## PdPt2Si4 [R-3m, rhombohedral]
HSE06 hybrid DFT results
calculated electronic band gap: 0.00 eV

## ordered Sn0.5Si0.3Ge0.2 [Cm, monoclinic]
r2SCAN meta-GGA results
lattice parameter along the a axis: 22.22 angstrom
unit-cell parameter b: 4.250 angstrom
cell length c: 6.081 angstrom
mass density: 4.941 g/cc
mean NN distance: 2.530 angstrom
conventional unit-cell parameter β: 105.6 degrees